DFT results

[r²SCAN] crystalline Mo3TiN4 on amorphous HfSiO4 with 7 O/nm² between them (remark: a learned potential made the glass; this method failed its lab check): effective work function = 5.934 eV